Relaxed structures from a DFT study of a Ge vacancy near the interface of Al2O3 on Ge(001)

They can include metastable forms and reference structures, such as a clean host or a free molecule. Learned potentials proposed many of the starting structures, and made any amorphous part.

A periodic cell (Al52Ge95H4O90, charge -3, net moment 1 μB), relaxed in r2SCAN:
241
Lattice="11.3521 0 0 0 11.3521 0 0.9681 0.4424 29.8057" pbc="T T T"
O 8.546 8.751 0.082
Ge 4.426 4.236 0.434
Ge 2.174 2.006 0.499
Ge 5.05 10.54 0.459
Ge 7.481 1.411 0.702
Ge 10.614 4.838 0.765
Ge 1.085 6.52 0.813
Ge 7.488 7.44 0.843
Ge 9.909 9.708 0.893
Ge 3.311 0.245 1.862
Ge 5.954 2.91 1.91
Ge 0.326 2.96 1.887
Ge 3.098 5.708 1.947
Ge 5.856 8.771 2.013
Ge 8.852 5.814 2.104
Ge 0.252 8.443 2.093
Ge 8.79 0.055 2.205
Ge 1.788 10.053 3.264
Ge 10.306 1.538 3.405
Ge 1.762 4.262 3.446
Ge 7.338 4.365 3.371
Ge 4.476 7.218 3.353
Ge 4.613 1.536 3.47
Ge 10.188 7.195 3.629
Ge 7.357 9.983 3.563
Ge 0.376 0.089 4.781
Ge 8.796 2.932 4.795
Ge 5.942 5.81 4.789
Ge 3.084 8.606 4.812
Ge 5.97 0.1 4.914
Ge 3.166 2.903 4.894
Ge 0.318 5.701 4.873
Ge 8.786 8.617 4.992
Ge 1.743 1.476 6.293
Ge 7.416 1.526 6.285
Ge 10.218 4.314 6.269
Ge 4.562 4.381 6.26
Ge 1.707 7.17 6.272
Ge 7.347 7.165 6.313
Ge 4.522 10.01 6.265
Ge 10.278 10.069 6.271
Ge 0.292 2.901 7.69
Ge 5.974 2.948 7.676
Ge 8.812 5.749 7.688
Ge 3.125 5.754 7.695
Ge 0.297 8.598 7.684
Ge 5.944 8.615 7.704
Ge 3.145 11.418 7.721
Ge 8.845 11.464 7.699
Ge 4.568 1.525 9.12
Ge 10.254 1.502 9.144
Ge 1.714 4.319 9.129
Ge 7.4 4.339 9.104
Ge 4.511 7.206 9.102
Ge 10.225 7.177 9.115
Ge 1.716 10.001 9.115
Ge 7.408 10.034 9.107
Ge 8.817 2.927 10.533
Ge 5.954 5.781 10.461
Ge 11.67 5.772 10.546
Ge 8.837 8.626 10.538
Ge 11.676 11.42 10.545
Ge 6.004 11.47 10.535
Ge 3.101 2.87 10.577
Ge 3.103 8.593 10.552
Ge 10.262 4.304 11.946
Ge 4.536 4.398 11.885
Ge 7.346 7.186 11.88
Ge 4.504 10.094 11.903
Ge 7.435 1.53 11.994
Ge 1.638 7.251 12.02
Ge 10.326 9.982 11.979
Ge 1.746 1.387 12.066
Ge 5.942 3.017 13.322
Ge 3.142 5.815 13.34
Ge 8.809 5.788 13.265
Ge 5.896 8.636 13.257
Ge 11.617 2.813 13.427
Ge 8.974 11.47 13.368
Ge 0.507 8.843 13.584
Ge 3.053 11.193 13.59
Ge 10.197 7.277 14.583
Ge 7.372 10.079 14.575
Ge 4.609 1.458 14.672
Ge 1.733 4.324 14.697
Ge 7.419 4.393 14.733
Ge 4.315 7.47 14.772
Ge 10.236 1.505 15.058
Ge 2.678 9.506 15.796
Ge 6.427 0.484 15.926
Ge 11.473 5.709 15.873
Ge 6.135 6.182 15.943
Ge 8.594 8.554 15.98
Ge 3.105 2.793 16.097
Ge 7.857 2.492 16.382
Ge 0.852 11.559 16.618
O 7.378 7.311 16.658
H 10.621 4.777 16.77
O 0.96 6.903 16.863
O 1.828 1.878 17.153
O 3.718 9.67 17.228
H 5.982 11.517 17.337
O 6.365 3.15 17.374
O 9.109 9.456 17.37
O 3.586 3.588 17.639
O 5.75 5.875 17.7
O 8.681 2.318 18.051
O 6.478 9.236 18.22
O 11.738 10.974 18.179
Al 5.218 4.258 18.362
Al 6.547 7.411 18.487
Al 1.836 3.125 18.566
Al 0.881 6.737 18.565
Al 4.745 9.326 18.561
O 1.602 5.047 18.858
Al 7.029 2.424 18.976
O 11.408 3.011 19.007
Al 8.332 9.38 18.961
O 5.768 1.285 19.231
O 1.296 8.261 19.257
O 10.679 6.175 19.379
O 8.07 7.589 19.396
O 4.927 7.772 19.439
Al 11.709 9.709 19.418
Al 9.853 2.215 19.52
O 6.584 3.97 19.716
O 4.339 4.804 19.81
O 10.049 9.136 19.835
O 4.445 10.428 19.929
Al 11.212 4.56 20.026
O 7.723 10.67 20.05
O 2.495 3.004 20.229
Al 6.032 11.287 20.205
O 8.089 1.903 20.346
Al 2.679 4.921 20.327
Al 9.729 7.418 20.315
O 10.245 0.704 20.573
O 9.761 3.736 20.68
O 1.351 10.679 20.735
Al 5.6 4.468 21.104
O 2.934 6.566 21.079
Al 4.465 7.523 21.144
Al 3.095 10.494 21.084
Al 8.538 0.336 21.346
O 1.043 4.954 21.322
Al 11.612 0.448 21.649
Al 8.387 3.144 21.591
O 5.643 6.193 21.61
O 11.153 7.398 21.728
O 8.755 6.987 21.822
Al 2.715 2.404 21.873
Al 1.374 6.622 21.912
O 3.446 0.673 22.021
O 3.512 8.998 21.984
O 6.272 11.545 21.986
O 4.56 3.345 22.057
O 6.266 8.572 22.082
O 0.963 1.901 22.329
O 7.245 4.248 22.326
Al 7.046 7.025 22.257
O 8.79 1.7 22.573
O 8.505 10.371 22.685
Al 4.912 0.623 23.049
Al 10.023 7.133 23.048
Al 6.766 9.902 23.104
O 11.266 10.915 23.167
O 2.575 3.26 23.503
O 1.72 6.73 23.577
Al 3.855 9.086 23.738
Al 4.296 3.485 23.804
O 7.363 6.474 23.937
O 5.109 10.402 23.856
Al 0.895 2.706 24.05
Al 9.758 10.277 23.976
Al 7.108 4.615 24.086
O 10.37 5.814 24.221
O 9.99 8.483 24.178
O 4.845 1.855 24.297
Al 8.861 1.856 24.281
O 10.292 2.909 24.421
O 4.45 7.633 24.381
O 5.301 4.801 24.514
O 7.379 2.793 24.57
O 2.589 10.042 24.628
Al 1.049 10.942 24.567
Al 12.121 5.956 24.708
O 7.141 9.145 24.835
O 9.03 11.595 25.002
O 1.313 1.259 25.07
O 0.848 4.268 25.166
Al 9.942 4.422 25.377
Al 4.908 6.374 25.426
Al 7.646 7.49 25.365
O 11.222 10.09 25.591
O 8.163 4.747 25.657
Al 10.712 8.291 25.94
Al 5.187 1.494 26.041
O 12.006 7.016 26.121
O 6.586 0.398 26.173
Al 7.317 3.274 26.327
Al 6.427 9.994 26.275
O 3.732 0.608 26.437
O 9.044 7.669 26.413
Al 3.248 10.174 26.36
O 6.349 6.896 26.461
O 2.75 3.137 26.624
O 3.751 5.925 26.68
Al 8.401 11.699 26.742
Al 2.142 1.474 26.799
O 5.671 3.001 26.795
O 8.512 2.168 26.919
Al 0.898 3.862 26.945
O 4.88 9.615 26.938
O 10.438 4.071 27.038
O 2.745 8.539 26.953
O 1.706 11.003 27.236
Al 2.123 6.873 27.258
O 7.925 9.985 27.324
O 11.937 2.199 27.503
Al 11.284 10.594 27.458
O 9.995 0.41 27.579
Al 3.437 4.406 27.572
O 10.721 8.929 27.659
Al 10.14 2.295 27.781
O 1.749 5.133 27.821
Al 8.991 8.695 27.967
Al 6.421 6.831 28.274
Al 3.867 8.622 28.427
O 2.657 1.413 28.937
O 6.37 5.204 28.89
O 8.004 7.496 28.898
H 5.629 10.439 28.916
O 2.517 7.354 28.965
O 5.222 7.759 29.028
Al 2.16 11.094 29.016
O 4.004 3.885 29.231
H 11.006 5.045 29.188
O 11.793 10.815 29.318
O 9.603 2.597 29.441
O 3.313 9.946 29.43
O 7.349 0.711 29.666

A periodic cell (Al52Ge95H4O90, charge -2), relaxed in r2SCAN:
241
Lattice="11.3521 0 0 0 11.3521 0 0.9681 0.4424 29.8057" pbc="T T T"
O 8.519 8.747 0.063
Ge 5.034 10.575 0.425
Ge 2.062 1.956 0.511
Ge 4.401 4.231 0.48
Ge 7.478 1.425 0.688
Ge 10.6 4.881 0.744
Ge 1.082 6.543 0.816
Ge 7.465 7.443 0.836
Ge 9.877 9.705 0.878
Ge 3.358 0.32 1.882
Ge 5.98 2.938 1.917
Ge 0.304 3.03 1.916
Ge 3.085 5.741 1.958
Ge 5.842 8.804 1.982
Ge 8.855 5.856 2.107
Ge 0.245 8.475 2.072
Ge 8.779 0.069 2.187
Ge 1.761 10.125 3.219
Ge 4.477 7.258 3.335
Ge 10.292 1.555 3.389
Ge 7.346 4.411 3.37
Ge 4.639 1.597 3.498
Ge 1.769 4.302 3.464
Ge 7.347 10.005 3.547
Ge 10.197 7.234 3.627
Ge 0.372 0.137 4.777
Ge 8.811 2.979 4.783
Ge 5.945 5.857 4.782
Ge 3.095 8.687 4.761
Ge 5.985 0.131 4.913
Ge 3.171 2.947 4.912
Ge 0.327 5.748 4.875
Ge 8.786 8.654 4.982
Ge 1.715 7.247 6.238
Ge 1.743 1.514 6.289
Ge 7.427 1.567 6.271
Ge 4.571 4.434 6.259
Ge 10.229 4.359 6.261
Ge 7.356 7.202 6.306
Ge 4.525 10.052 6.252
Ge 10.268 10.114 6.262
Ge 8.841 0.161 7.697
Ge 0.297 2.95 7.678
Ge 5.988 2.992 7.668
Ge 3.142 5.835 7.674
Ge 8.823 5.79 7.679
Ge 0.302 8.654 7.668
Ge 5.952 8.653 7.688
Ge 3.147 11.454 7.705
Ge 4.573 1.552 9.099
Ge 10.251 1.558 9.127
Ge 1.725 4.384 9.093
Ge 7.416 4.381 9.095
Ge 10.237 7.229 9.098
Ge 4.54 7.252 9.106
Ge 1.722 10.047 9.106
Ge 7.396 10.074 9.102
Ge 3.119 2.933 10.531
Ge 8.815 2.968 10.531
Ge 5.993 5.824 10.466
Ge 11.69 5.829 10.522
Ge 3.121 8.639 10.537
Ge 8.839 8.668 10.521
Ge 5.972 11.486 10.542
Ge 11.676 11.486 10.511
Ge 4.567 4.416 11.854
Ge 10.264 4.378 11.915
Ge 7.372 7.242 11.904
Ge 10.338 10.033 11.938
Ge 1.776 1.434 12.011
Ge 7.415 1.556 11.972
Ge 1.677 7.286 12.001
Ge 4.466 10.127 11.952
Ge 5.933 3.019 13.322
Ge 8.853 5.829 13.3
Ge 3.239 5.877 13.298
Ge 5.871 8.641 13.283
Ge 8.955 11.494 13.336
Ge 11.624 2.873 13.354
Ge 0.575 8.955 13.517
Ge 2.882 11.174 13.604
Ge 4.562 1.425 14.624
Ge 1.816 4.344 14.592
Ge 10.269 7.389 14.556
Ge 7.375 10.086 14.567
Ge 7.438 4.391 14.723
Ge 4.32 7.495 14.857
Ge 10.16 1.622 14.977
Ge 11.661 5.822 15.758
Ge 6.391 0.478 15.907
Ge 6.17 6.175 15.901
Ge 8.61 8.568 15.986
Ge 3.131 2.83 16.069
Ge 7.828 2.486 16.375
Ge 0.697 0.409 16.586
O 7.449 7.271 16.657
H 10.879 5.039 16.845
O 1.35 6.904 16.842
Ge 1.917 8.899 16.841
O 1.791 1.956 17.112
H 5.922 11.462 17.304
O 6.353 3.138 17.391
O 9.126 9.45 17.4
O 3.517 9.107 17.531
O 3.577 3.608 17.642
O 5.773 5.861 17.679
O 8.675 2.31 18.047
O 6.47 9.171 18.204
O 11.599 11.227 18.196
Al 5.221 4.265 18.361
Al 1.842 3.139 18.547
Al 0.874 6.716 18.527
Al 6.597 7.34 18.47
O 1.112 8.485 18.746
Al 4.771 9.183 18.674
O 1.6 5.072 18.855
Al 7.024 2.42 18.981
O 11.408 3.032 18.999
Al 8.284 9.369 18.955
O 5.741 1.312 19.275
O 10.723 6.22 19.386
O 8.104 7.57 19.394
Al 11.556 9.903 19.363
Al 9.857 2.2 19.496
O 5.061 7.679 19.561
O 6.596 3.973 19.73
O 4.346 4.806 19.829
O 10.02 9.167 19.883
O 4.454 10.389 19.945
Al 11.213 4.553 20.034
O 7.689 10.658 20.047
O 2.491 3.012 20.218
Al 6.009 11.299 20.219
O 8.101 1.883 20.342
Al 2.682 4.925 20.316
Al 9.718 7.439 20.327
O 10.251 0.668 20.567
O 9.761 3.735 20.673
O 1.336 10.651 20.701
O 2.878 6.626 21.005
Al 5.601 4.435 21.121
Al 3.09 10.475 21.089
Al 4.494 7.492 21.223
O 1.051 4.931 21.327
Al 8.532 11.664 21.345
Al 8.396 3.124 21.588
Al 11.612 0.433 21.661
O 5.605 6.13 21.723
O 11.176 7.389 21.732
O 8.759 6.971 21.828
Al 2.72 2.397 21.863
Al 1.377 6.576 21.95
O 3.435 0.65 22.02
O 3.5 8.982 22.003
O 6.262 11.521 22.003
O 4.56 3.3 22.061
O 6.247 8.52 22.114
O 0.965 1.887 22.323
O 7.258 4.222 22.337
Al 7.045 6.977 22.283
O 8.8 1.676 22.571
O 8.499 10.34 22.681
Al 4.899 0.598 23.062
Al 10.03 7.106 23.053
Al 6.758 9.874 23.109
O 11.268 10.888 23.166
O 2.572 3.244 23.499
O 1.759 6.662 23.598
Al 4.293 3.457 23.811
Al 3.852 9.061 23.758
O 5.101 10.375 23.868
O 7.382 6.439 23.954
Al 9.753 10.249 23.978
Al 0.896 2.684 24.05
Al 7.108 4.582 24.096
O 10.387 5.784 24.222
O 9.996 8.453 24.179
O 4.826 1.826 24.314
Al 8.856 1.832 24.281
O 10.29 2.887 24.426
O 4.437 7.598 24.394
O 5.301 4.768 24.526
O 7.366 2.76 24.575
O 2.58 10.01 24.636
Al 1.043 10.912 24.571
Al 12.133 5.915 24.728
O 7.137 9.118 24.839
O 9.02 11.568 25
O 1.315 1.232 25.062
O 0.865 4.23 25.183
Al 9.937 4.395 25.387
Al 4.901 6.337 25.44
Al 7.641 7.465 25.374
O 11.207 10.064 25.588
O 8.159 4.71 25.667
Al 10.713 8.254 25.944
Al 5.172 1.464 26.056
O 12.014 6.978 26.135
O 6.576 11.725 26.183
Al 7.302 3.241 26.332
Al 6.421 9.967 26.278
O 9.044 7.635 26.413
Al 3.241 10.138 26.364
O 3.721 0.572 26.454
O 6.342 6.872 26.468
O 2.76 3.094 26.66
O 3.764 5.873 26.713
Al 8.39 11.674 26.744
Al 2.126 1.436 26.785
O 5.655 2.974 26.817
O 8.507 2.144 26.918
O 4.874 9.588 26.942
Al 0.906 3.832 26.961
O 10.445 4.051 27.044
O 2.75 8.5 26.956
O 1.69 10.963 27.223
Al 2.139 6.83 27.272
O 7.918 9.953 27.326
Al 11.263 10.566 27.449
O 11.93 2.163 27.494
Al 3.458 4.348 27.618
O 9.982 11.738 27.58
O 10.716 8.897 27.657
Al 10.135 2.272 27.775
O 1.767 5.087 27.856
Al 8.985 8.66 27.965
Al 6.403 6.811 28.279
Al 3.88 8.601 28.428
O 6.24 5.174 28.86
O 8.004 7.444 28.898
H 5.56 10.525 28.879
O 2.612 1.355 28.962
O 2.553 7.316 28.968
Al 2.134 11.034 28.999
O 5.253 7.783 29.051
H 10.99 5.063 29.173
O 3.954 3.773 29.348
O 11.77 10.788 29.301
O 9.608 2.601 29.431
O 3.303 9.915 29.434
O 7.333 0.746 29.643

A periodic cell (Al52Ge95H4O90, charge -2), relaxed in r2SCAN:
241
Lattice="11.3521 0 0 0 11.3521 0 0.9681 0.4424 29.8057" pbc="T T T"
O 8.517 8.76 0.073
Ge 5.006 10.6 0.409
Ge 2.045 1.962 0.523
Ge 4.385 4.243 0.497
Ge 7.466 1.442 0.679
Ge 10.576 4.907 0.721
Ge 1.063 6.559 0.812
Ge 7.452 7.464 0.835
Ge 9.868 9.723 0.879
Ge 3.344 0.339 1.891
Ge 5.965 2.952 1.921
Ge 0.274 3.054 1.898
Ge 3.057 5.758 1.964
Ge 5.813 8.825 1.959
Ge 8.834 5.876 2.099
Ge 0.227 8.489 2.079
Ge 8.756 0.085 2.181
Ge 1.738 10.153 3.214
Ge 4.445 7.292 3.323
Ge 10.258 1.588 3.374
Ge 7.319 4.441 3.365
Ge 4.617 1.621 3.502
Ge 1.729 4.323 3.46
Ge 7.31 10.027 3.532
Ge 10.165 7.253 3.625
Ge 0.34 0.173 4.754
Ge 8.779 3.011 4.776
Ge 5.911 5.893 4.765
Ge 3.066 8.722 4.76
Ge 5.961 0.157 4.909
Ge 3.138 2.973 4.904
Ge 0.288 5.768 4.873
Ge 8.746 8.679 4.969
Ge 4.531 4.476 6.238
Ge 1.671 7.282 6.22
Ge 10.235 10.151 6.229
Ge 1.699 1.548 6.277
Ge 7.392 1.605 6.26
Ge 10.183 4.39 6.266
Ge 7.309 7.237 6.298
Ge 4.494 10.092 6.254
Ge 5.947 3.04 7.644
Ge 3.098 5.88 7.649
Ge 0.249 8.687 7.645
Ge 3.102 0.144 7.699
Ge 8.824 0.2 7.665
Ge 0.259 2.982 7.675
Ge 8.764 5.824 7.677
Ge 5.909 8.687 7.69
Ge 4.511 1.628 9.072
Ge 10.213 1.587 9.123
Ge 1.674 4.448 9.072
Ge 7.356 4.417 9.097
Ge 4.482 7.281 9.098
Ge 10.174 7.277 9.08
Ge 1.677 10.065 9.086
Ge 7.38 10.123 9.062
Ge 5.968 0.223 10.449
Ge 3.075 3.032 10.523
Ge 8.78 3.013 10.512
Ge 5.915 5.858 10.465
Ge 11.601 5.862 10.498
Ge 3.056 8.659 10.536
Ge 8.777 8.704 10.518
Ge 11.649 11.501 10.498
Ge 4.519 10.151 11.811
Ge 7.369 1.606 11.931
Ge 10.216 4.41 11.921
Ge 4.487 4.505 11.92
Ge 7.29 7.278 11.89
Ge 10.233 10.134 11.933
Ge 1.646 1.587 11.957
Ge 1.633 7.253 12.001
Ge 8.879 0.243 13.332
Ge 5.948 3.116 13.289
Ge 8.738 5.848 13.255
Ge 5.807 8.692 13.27
Ge 3.137 11.503 13.316
Ge 11.487 2.885 13.411
Ge 3.102 5.879 13.444
Ge 11.626 8.752 13.451
Ge 7.341 10.119 14.523
Ge 4.686 1.525 14.653
Ge 1.685 4.266 14.735
Ge 10.119 7.253 14.686
Ge 7.403 4.439 14.792
Ge 2.138 9.801 14.804
Ge 4.155 7.681 14.856
Ge 10.21 1.468 15.044
Ge 6.447 0.49 15.934
Ge 11.456 5.683 15.925
Ge 6.044 6.258 15.93
Ge 8.521 8.621 15.995
Ge 3.127 2.683 16.12
Ge 7.97 2.443 16.344
O 7.301 7.384 16.642
H 10.542 4.781 16.787
O 0.94 6.871 16.919
Ge 1.992 10.898 17.091
O 2.14 1.536 17.265
H 5.869 11.496 17.287
O 6.426 3.124 17.358
O 9.035 9.517 17.38
O 3.606 3.535 17.628
O 3.467 10.112 17.648
O 5.731 5.884 17.696
O 8.728 2.249 18.046
O 6.38 9.269 18.232
O 0.678 10.611 18.166
Al 5.277 4.23 18.343
Al 6.479 7.456 18.487
Al 1.935 2.957 18.598
Al 0.91 6.617 18.612
Al 4.676 9.413 18.673
O 1.626 4.936 18.879
Al 7.074 2.37 18.951
O 11.494 2.875 18.98
Al 8.374 9.349 19.001
O 5.824 1.214 19.212
O 10.68 6.065 19.373
O 8.037 7.579 19.381
O 4.853 7.787 19.448
Al 9.904 2.124 19.493
O 1.367 8.041 19.464
Al 11.813 9.519 19.523
O 6.634 3.915 19.714
O 4.375 4.726 19.796
O 10.098 9.029 19.814
Al 11.278 4.455 19.999
O 4.523 10.413 20.129
O 7.762 10.607 20.104
O 8.122 1.83 20.342
O 2.556 2.908 20.264
Al 2.721 4.831 20.348
Al 9.732 7.318 20.303
Al 6.092 11.273 20.265
O 10.291 0.621 20.56
O 9.82 3.637 20.636
O 1.39 10.584 20.815
Al 5.637 4.413 21.094
O 2.993 6.439 21.146
Al 4.462 7.459 21.155
Al 3.129 10.438 21.199
O 1.069 4.877 21.323
Al 8.593 11.641 21.366
Al 8.431 3.094 21.56
O 5.68 6.148 21.584
Al 11.639 0.389 21.667
O 11.147 7.315 21.723
O 8.761 6.922 21.814
Al 2.737 2.337 21.918
Al 1.389 6.567 21.887
O 3.507 8.903 22.039
O 3.456 0.624 22.118
O 4.6 3.304 22.077
O 6.284 8.532 22.116
O 6.321 11.533 22.053
O 0.978 1.85 22.349
O 7.296 4.195 22.323
Al 7.06 6.986 22.258
O 8.86 1.666 22.568
O 8.539 10.324 22.706
Al 10.031 7.072 23.048
Al 4.945 0.58 23.105
Al 6.794 9.868 23.12
O 11.278 10.867 23.186
O 2.6 3.211 23.527
O 1.7 6.705 23.565
Al 4.323 3.445 23.816
Al 3.878 9.014 23.775
O 7.378 6.429 23.942
O 5.125 10.345 23.89
Al 9.777 10.224 24.001
Al 0.909 2.666 24.061
Al 7.137 4.566 24.077
O 10.38 5.762 24.24
O 10.007 8.422 24.188
O 4.857 1.82 24.343
Al 8.887 1.814 24.276
O 4.458 7.571 24.446
O 10.316 2.868 24.453
O 5.332 4.749 24.535
O 7.397 2.741 24.574
O 2.603 9.989 24.647
Al 1.064 10.888 24.572
Al 12.137 5.909 24.707
O 7.162 9.104 24.856
O 9.037 11.556 25.015
O 1.328 1.209 25.077
O 0.89 4.226 25.185
Al 9.947 4.384 25.394
Al 7.657 7.444 25.37
Al 4.933 6.302 25.462
O 11.223 10.042 25.597
O 8.169 4.701 25.667
Al 10.729 8.227 25.945
Al 5.184 1.458 26.08
O 12.033 6.956 26.14
O 6.586 11.716 26.199
Al 7.317 3.228 26.324
Al 6.433 9.956 26.281
O 9.055 7.616 26.422
Al 3.259 10.125 26.366
O 3.733 0.56 26.476
O 6.368 6.853 26.485
O 2.774 3.077 26.676
O 3.79 5.855 26.738
Al 8.402 11.668 26.749
Al 2.131 1.422 26.779
O 5.675 2.968 26.836
O 8.514 2.137 26.939
Al 0.919 3.826 26.96
O 2.767 8.49 26.968
O 4.891 9.582 26.968
O 10.459 4.045 27.053
O 1.701 10.949 27.235
Al 2.155 6.816 27.27
O 7.927 9.947 27.339
Al 11.271 10.551 27.446
O 11.943 2.157 27.503
Al 3.467 4.333 27.63
O 9.994 11.728 27.591
O 10.726 8.88 27.666
Al 10.147 2.266 27.777
O 1.779 5.074 27.871
Al 8.992 8.649 27.954
Al 6.41 6.809 28.289
Al 3.893 8.597 28.437
O 6.243 5.179 28.892
O 8.012 7.444 28.907
H 5.527 10.571 28.857
O 2.617 1.344 28.989
O 2.561 7.309 28.974
Al 2.142 11.022 29.004
H 10.963 5.095 29.15
O 5.264 7.782 29.074
O 11.777 10.783 29.31
O 9.618 2.604 29.44
O 3.953 3.768 29.37
O 3.306 9.902 29.459
O 7.309 0.771 29.646
